Simulation summary

Q: What does r²SCAN give for a Zn_{Ga}-Mg_{Ga} pair in gallium nitride?
A: The E(d = 4.5 Å) − E(nearest pair) for q = -2 (lowest found) is -0.20 eV.